Calculated properties

* cubic Ni7Si(211) slab (space group Fm-3m): DFT (PBEsol) surface energy 2.6 J/m2
* monoclinic CsRbC2O4(011) slab (space group P21/c): r²SCAN+rVV10 surface energy 0.3 J/m2
* rhombohedral KTiO(OH)3(01-18) slab (space group R-3c): DFT (r2SCAN) surface energy 0.3 J/m2
* orthorhombic SrCoAl4(130) slab (space group Cmcm), no spin: DFT (r2SCAN) (remark: perhaps lowered by a distortion) surface energy 1.0 J/m2